We ran LAK on r2SCAN geometries on an O atom (bonded to 3 Ga; 3.00 Å from the defect) at interstitial H (charge -1; as a hydroxyl; nearest metals Ga at 2.5 Å, Zn at 2.6 Å, Ga at 2.7 Å, Zn at 2.8 Å and Ga at 3.0 Å) in amorphous Ga-Zn oxide (Ga:Zn = 5:1) (remark: such values missed their lab check; a learned potential made the glass; metals trap two of the electrons) and found that its nuclear quadrupole coupling constant C_Q of ¹⁷O is 5.03 MHz. When an O atom (bonded to 3 In at 2.08 to 2.14 Å) in amorphous In-Zn oxide (In:Zn = 5:1) (defect-free, quenched sample 5) is calculated with r2SCAN with semicore states (remark: such values missed their lab check; a learned potential made the glass; the sign means little, as η is near 1), the nuclear quadrupole coupling constant C_Q of ¹⁷O is 4.27 MHz. When an O atom (bonded to 3 Ga; 2.68 Å from the defect) at an O vacancy with one H 2.6 Å away (charge -1; as H on metal; the missing O was bonded to 3 Ga; the metals nearest to the vacant site are Ga at 1.4 Å, Ga at 1.6 Å, Ga at 2.2 Å, Ga at 3.4 Å and Zn at 3.4 Å) in non-crystalline Ga-Zn oxide of metal composition Ga:Zn = 2:1 is calculated with LAK on r2SCAN geometries (remark: such values missed their lab check; a learned potential made the glass; metals trap two of the electrons), the nuclear quadrupole coupling constant C_Q of ¹⁷O is 5.50 MHz. We ran r2SCAN meta-GGA on an O atom (bonded to 2 Ga and 2 Zn; 3.00 Å from the defect) at an O vacancy with one H 2.2 Å away (charge -1; as H on metal; the missing O was bonded to 1 Ga and 3 Zn; the metals nearest to the vacant site are Ga at 1.5 Å, Zn at 1.7 Å, Zn at 1.8 Å, Zn at 2.0 Å and Ga at 3.3 Å) in non-crystalline Ga-Zn oxide of metal composition Ga:Zn = 1:1 (remark: such values missed their lab check; a learned potential made the glass; metals trap two of the electrons) and found that its nuclear quadrupole coupling constant C_Q of ¹⁷O is -2.77 MHz and its asymmetry parameter η of the electric field gradient tensor is 0.49. When an O atom (bonded to 1 In and 3 Zn; 2.88 Å from the defect) at interstitial H (charge -1; as a hydroxyl; nearest metals Zn at 2.4 Å, Zn at 2.7 Å, Zn at 2.7 Å, In at 2.8 Å and In at 2.9 Å) in non-crystalline In-Zn oxide of metal composition In:Zn = 1:3 is calculated with r2SCAN meta-GGA (remark: such values missed their lab check; a learned potential made the glass; it may ionize in a larger cell; metals trap two of the electrons, and in HSE06 such forms are almost never as stable as charge +1; includes a lasting rearrangement of the glass), the nuclear quadrupole coupling constant C_Q of ¹⁷O is -2.15 MHz and the asymmetry parameter η of the electric field gradient tensor is 0.81. We ran LAK on r2SCAN geometries on an O atom (bonded to 2 Ga and 1 Zn; 3.11 Å from the defect) at an O vacancy (charge 0; the missing O was bonded to 1 In, 1 Ga and 1 Zn; nearest metals Ga at 1.5 Å, In at 1.8 Å, Zn at 2.5 Å, Ga at 3.3 Å and Ga at 3.5 Å) in amorphous In-Ga-Zn oxide (In:Ga:Zn = 1:4:1) (remark: such values missed their lab check; a learned potential made the glass) and found that its nuclear quadrupole coupling constant C_Q of ¹⁷O is 5.33 MHz. When an O atom (bonded to 2 In and 2 Ga; 2.75 Å from the defect) at interstitial H (charge +1; as a hydroxyl; nearest metals Ga at 2.4 Å, Ga at 2.5 Å, In at 2.5 Å, Ga at 2.6 Å and In at 2.8 Å) in non-crystalline In-Ga oxide of metal composition In:Ga = 1:2 is calculated with r2SCAN meta-GGA (remark: such values missed their lab check; a learned potential made the glass), the nuclear quadrupole coupling constant C_Q of ¹⁷O is 2.84 MHz and the asymmetry parameter η of the electric field gradient tensor is 0.53. When an O atom (bonded to 1 Ga and 3 Zn; 2.99 Å from the defect) at an O vacancy holding two H (charge +2; as one H on metal and a hydroxyl; the missing O was bonded to 1 Ga and 3 Zn; nearest metals Zn at 1.7 Å, Zn at 2.0 Å, Zn at 2.9 Å, Ga at 3.0 Å and Zn at 3.1 Å) in non-crystalline Ga-Zn oxide of metal composition Ga:Zn = 1:2 is calculated with HSE06 on r2SCAN geometries (remark: such values missed their lab check; a learned potential made the glass; includes a lasting rearrangement of the glass; the sign means little, as η is near 1), the nuclear quadrupole coupling constant C_Q of ¹⁷O is -3.64 MHz. When an O atom (bonded to 2 Ga; 2.56 Å from the defect) at an O vacancy holding one H (charge +1; as H on metal; the missing O was bonded to 3 Ga; nearest metals Ga at 1.5 Å, Ga at 1.9 Å, Ga at 3.4 Å, Ga at 3.6 Å and Ga at 3.6 Å) in non-crystalline In-Ga oxide of metal composition In:Ga = 1:5 is calculated with r2SCAN meta-GGA (remark: such values missed their lab check; a learned potential made the glass; includes a lasting rearrangement of the glass), the nuclear quadrupole coupling constant C_Q of ¹⁷O is -7.45 MHz and the asymmetry parameter η of the electric field gradient tensor is 0.04. When an O atom (bonded to 1 In and 2 Ga; 2.37 Å from the defect) at interstitial H (charge -1; as H on metal; nearest metals Ga at 1.5 Å, Ga at 2.5 Å, Ga at 2.7 Å, In at 2.9 Å and In at 3.2 Å) in amorphous InGaZnO_x (In/Ga/Zn molar ratio 2/3/1) is calculated with r2SCAN meta-GGA (remark: such values missed their lab check; a learned potential made the glass; usually not the lowest form at this charge), the nuclear quadrupole coupling constant C_Q of ¹⁷O is 4.52 MHz and the asymmetry parameter η of the electric field gradient tensor is 0.62. We ran HSE06 on r2SCAN geometries on an O atom (bonded to 1 In and 3 Zn; 3.26 Å from the defect) at interstitial H (charge -1; as H on metal; nearest metals Zn at 1.6 Å, In at 1.8 Å, Zn at 2.4 Å, Zn at 2.9 Å and Zn at 3.1 Å) in non-crystalline In-Zn oxide of metal composition In:Zn = 1:2 (remark: such values missed their lab check; a learned potential made the glass; usually not the lowest form at this charge) and found that its nuclear quadrupole coupling constant C_Q of ¹⁷O is -3.01 MHz. We ran r2SCAN with semicore states on an O atom (bonded to 2 In and 2 Zn at 1.95 to 2.24 Å) in amorphous InGaZnO_x (In/Ga/Zn molar ratio 2/1/3) (quenched structure 3, no defects) (remark: such values missed their lab check; a learned potential made the glass) and found that its nuclear quadrupole coupling constant C_Q of ¹⁷O is 2.20 MHz. When an O atom (bonded to 3 In at 2.02 to 2.12 Å) (the lower in coupling of 2 such) in a-In₂O₃ (quenched structure 6, no defects) is calculated with r2SCAN with semicore states (remark: such values missed their lab check; a learned potential made the glass), the nuclear quadrupole coupling constant C_Q of ¹⁷O is 5.27 MHz. When an O atom (bonded to 3 In and 1 Zn at 1.99 to 2.24 Å) in amorphous In-Zn oxide (In:Zn = 1:1) (defect-free, quenched sample 5) is calculated with LAK on r2SCAN geometries (remark: such values missed their lab check; a learned potential made the glass), the nuclear quadrupole coupling constant C_Q of ¹⁷O is 3.63 MHz. We ran LAK on r2SCAN geometries on an O atom (bonded to 2 In and 1 Ga at 1.86 to 2.06 Å) in non-crystalline In-Ga oxide of metal composition In:Ga = 2:1 (quenched structure 3, no defects) (remark: such values missed their lab check; a learned potential made the glass) and found that its nuclear quadrupole coupling constant C_Q of ¹⁷O is 4.48 MHz. We ran r2SCAN meta-GGA on an O atom (bonded to 2 In and 2 Ga; 2.47 Å from the defect) at an O vacancy holding two H (charge 0; as two H on metals; the missing O was bonded to 3 In and 1 Ga; nearest metals Ga at 2.1 Å, In at 2.2 Å, In at 2.2 Å, In at 2.3 Å and In at 3.6 Å) in non-crystalline In-Ga oxide of metal composition In:Ga = 3:1 (remark: such values missed their lab check; a learned potential made the glass) and found that its nuclear quadrupole coupling constant C_Q of ¹⁷O is -3.33 MHz and its asymmetry parameter η of the electric field gradient tensor is 0.57. We ran LAK on r2SCAN geometries on an O atom (bonded to 3 In and 1 Ga; 3.21 Å from the defect) at an O vacancy holding one H (charge +1; as H on metal; the missing O was bonded to 1 In, 1 Ga and 1 Zn; nearest metals Ga at 1.8 Å, Zn at 2.0 Å, In at 2.2 Å, In at 3.3 Å and In at 3.7 Å) in amorphous InGaZnO_x (In/Ga/Zn molar ratio 10/1/1) (remark: such values missed their lab check; a learned potential made the glass; the structure isn't a minimum in HSE06) and found that its nuclear quadrupole coupling constant C_Q of ¹⁷O is 2.85 MHz. We ran HSE06 on r2SCAN geometries on an O atom (bonded to 1 In, 1 Ga and 1 Zn; to 2 In, 1 Ga and 1 Zn without the defect; 2.29 Å from the defect) at an O vacancy (charge +2; the missing O was bonded to 2 In, 1 Ga and 1 Zn; nearest metals Zn at 2.0 Å, Ga at 2.5 Å, In at 2.6 Å, In at 2.7 Å and Ga at 2.8 Å) in amorphous In-Ga-Zn oxide (In:Ga:Zn = 2:1:2) (remark: such values missed their lab check; a learned potential made the glass) and found that its nuclear quadrupole coupling constant C_Q of ¹⁷O is 4.37 MHz. When an O atom (bonded to 1 In and 3 Zn; 2.98 Å from the defect) at two interstitial H from a split H2 (charge 0; as one H on metal and a hydroxyl; the metals nearest to either H are Zn at 1.7 Å, Zn at 1.8 Å, Ga at 2.3 Å, Zn at 2.5 Å and In at 2.7 Å) in amorphous InGaZnO_x (In/Ga/Zn molar ratio 1/3/6) is calculated with HSE06 on r2SCAN geometries (remark: such values missed their lab check; a learned potential made the glass), the nuclear quadrupole coupling constant C_Q of ¹⁷O is -2.60 MHz. We ran LAK on r2SCAN geometries on an O atom (bonded to 2 Ga and 1 Zn; 3.39 Å from the defect) at interstitial H (charge +1; as a hydroxyl; nearest metals Ga at 2.2 Å, Zn at 2.4 Å, Zn at 2.4 Å, Zn at 2.5 Å and In at 2.7 Å) in a-InGaZnO₄ (cooling rate 3 K/ps) (remark: such values missed their lab check; a learned potential made the glass) and found that its nuclear quadrupole coupling constant C_Q of ¹⁷O is 4.71 MHz. When an O atom (bonded to 1 Ga and 2 Zn; 2.92 Å from the defect) at interstitial H (charge +1; as a hydroxyl; nearest metals Ga at 2.4 Å, Ga at 2.8 Å, Ga at 2.8 Å, Zn at 2.8 Å and Ga at 2.9 Å) in amorphous InGaZnO_x (In/Ga/Zn molar ratio 1/2/1) is calculated with HSE06 on r2SCAN geometries (remark: such values missed their lab check; a learned potential made the glass; includes a lasting rearrangement of the glass), the nuclear quadrupole coupling constant C_Q of ¹⁷O is 5.20 MHz. We ran r2SCAN meta-GGA on an O atom (bonded to 4 In; 3.06 Å from the defect) at an O vacancy holding two H (charge 0; as two H on metals; the missing O was bonded to 3 In and 1 Zn; nearest metals In at 2.0 Å, In at 2.1 Å, In at 2.4 Å, Zn at 2.7 Å and In at 3.3 Å) in amorphous In-Zn oxide (In:Zn = 2:1) (remark: such values missed their lab check; a learned potential made the glass; the sign means little, as η is near 1) and found that its nuclear quadrupole coupling constant C_Q of ¹⁷O is -1.00 MHz and its asymmetry parameter η of the electric field gradient tensor is 0.95. We ran LAK on r2SCAN geometries on an O atom (bonded to 3 In and 1 Zn; 3.37 Å from the defect) at an O vacancy (charge +2; the missing O was bonded to 3 In and 1 Zn; nearest metals Zn at 2.1 Å, In at 2.3 Å, In at 2.4 Å, In at 2.6 Å and Ga at 3.8 Å) in amorphous In-Ga-Zn oxide (In:Ga:Zn = 3:1:1) (remark: such values missed their lab check; a learned potential made the glass) and found that its nuclear quadrupole coupling constant C_Q of ¹⁷O is -2.04 MHz. We ran LAK on r2SCAN geometries on an O atom (bonded to 1 In, 1 Ga and 1 Zn at 1.83 to 2.11 Å) in amorphous InGaZnO_x (In/Ga/Zn molar ratio 3/2/1) (quenched structure 8, no defects) (remark: such values missed their lab check; a learned potential made the glass; the sign means little, as η is near 1) and found that its nuclear quadrupole coupling constant C_Q of ¹⁷O is 4.13 MHz. When an O atom (bonded to 2 In and 2 Zn; 3.37 Å from the defect) at interstitial H (charge +1; as a hydroxyl; nearest metals Zn at 2.5 Å, In at 2.6 Å, Zn at 2.7 Å, Ga at 2.9 Å and Zn at 2.9 Å) in amorphous InGaZnO_x (In/Ga/Zn molar ratio 2/1/1) is calculated with HSE06 on r2SCAN geometries (remark: such values missed their lab check; a learned potential made the glass; includes a lasting rearrangement of the glass), the nuclear quadrupole coupling constant C_Q of ¹⁷O is -2.12 MHz. When an O atom (bonded to 2 Ga and 2 Zn; 2.88 Å from the defect) at an O vacancy (charge 0; the missing O was bonded to 1 Ga and 2 Zn; nearest metals Zn at 1.6 Å, Zn at 1.6 Å, Ga at 1.6 Å, Zn at 3.2 Å and Zn at 3.4 Å) in non-crystalline Ga-Zn oxide of metal composition Ga:Zn = 1:5 is calculated with r2SCAN meta-GGA (remark: such values missed their lab check; a learned potential made the glass; the sign means little, as η is near 1), the nuclear quadrupole coupling constant C_Q of ¹⁷O is 3.85 MHz and the asymmetry parameter η of the electric field gradient tensor is 0.91. When an O atom (bonded to 3 Ga; 2.56 Å from the defect) (the lower in coupling of 2 such) at an O vacancy holding one H (charge +1; as H on metal; the missing O was bonded to 3 Ga; nearest metals Ga at 1.7 Å, Ga at 2.1 Å, Ga at 2.3 Å, Ga at 3.3 Å and Ga at 3.3 Å) in a-Ga₂O₃ is calculated with HSE06 on r2SCAN geometries (remark: such values missed their lab check; a learned potential made the glass), the nuclear quadrupole coupling constant C_Q of ¹⁷O is 5.43 MHz. When an O atom (bonded to 3 In and 1 Zn; 2.51 Å from the defect) at an O vacancy holding two H (charge 0; as two H on metals; the missing O was bonded to 1 In, 1 Ga and 2 Zn; nearest metals Ga at 1.6 Å, Zn at 1.9 Å, In at 2.5 Å, Zn at 2.7 Å and Zn at 3.4 Å) in amorphous In-Ga-Zn oxide (In:Ga:Zn = 4:2:3) is calculated with HSE06 on r2SCAN geometries (remark: such values missed their lab check; a learned potential made the glass), the nuclear quadrupole coupling constant C_Q of ¹⁷O is 4.03 MHz. When an O atom (bonded to 3 In and 1 Ga; to 3 In without the defect; 3.62 Å from the defect) at interstitial H (charge +1; as a hydroxyl; nearest metals Ga at 2.3 Å, Ga at 2.6 Å, In at 2.7 Å, Zn at 3.2 Å and In at 3.2 Å) in amorphous In-Ga-Zn oxide (In:Ga:Zn = 4:1:1) is calculated with LAK on r2SCAN geometries (remark: such values missed their lab check; a learned potential made the glass), the nuclear quadrupole coupling constant C_Q of ¹⁷O is -1.30 MHz. When an O atom (bonded to 2 In and 2 Ga; 3.92 Å from the defect) at an O vacancy holding two H (charge +2; as one H on metal and a hydroxyl; the missing O was bonded to 4 In; nearest metals In at 2.1 Å, In at 2.3 Å, In at 2.3 Å, In at 2.6 Å and Ga at 3.5 Å) in amorphous InGaZnO_x (In/Ga/Zn molar ratio 3/1/2) is calculated with LAK on r2SCAN geometries (remark: such values missed their lab check; a learned potential made the glass), the nuclear quadrupole coupling constant C_Q of ¹⁷O is -2.24 MHz. When an O atom (bonded to 1 In and 2 Ga; to 3 Ga without the defect; 1.51 Å from the defect) at an O vacancy (charge +2; the missing O was bonded to 1 In and 2 Ga; nearest metals Ga at 1.8 Å, In at 1.9 Å, Ga at 2.9 Å, Ga at 3.2 Å and In at 3.7 Å) in amorphous In-Ga oxide (In:Ga = 1:1) is calculated with HSE06 on r2SCAN geometries (remark: such values missed their lab check; a learned potential made the glass), the nuclear quadrupole coupling constant C_Q of ¹⁷O is 5.43 MHz. When an O atom (bonded to 3 In; to 4 In without the defect; 1.81 Å from the defect) at an O vacancy (charge +2; the missing O was bonded to 2 In and 1 Ga; nearest metals In at 1.4 Å, In at 2.5 Å, Zn at 2.9 Å, Ga at 3.0 Å and Zn at 3.3 Å) in amorphous InGaZnO_x (In/Ga/Zn molar ratio 5/1/3) is calculated with r2SCAN meta-GGA (remark: such values missed their lab check; a learned potential made the glass; includes a lasting rearrangement of the glass), the nuclear quadrupole coupling constant C_Q of ¹⁷O is 5.37 MHz and the asymmetry parameter η of the electric field gradient tensor is 0.50.